formula  case  theory  remark  calculated average energy of the second-lowest in-gap majority-spin Mo d state, referenced to the valence band maximum [eV]  calculated bottom of the second-lowest majority-spin Mo d level in the gap (above the valence band edge) [eV]  calculated top of the second-lowest majority-spin Mo d level in the gap (above the valence band edge) [eV]  occupation of the second-lowest majority-spin Mo d level in the band gap [%]  share on Mo of the second-lowest majority-spin Mo d level in the gap [%]
rutile GeO2 (P42/mnm) doped with Mo on 2.08% of the Ge sites (7.5×10²⁰ cm⁻³)  non-SOC calculation, ordered array of neutral impurities, host at its undoped r2SCAN lattice constants  LAK on r2SCAN geometries  not checked against measurements  1.92  1.92  1.93  100  70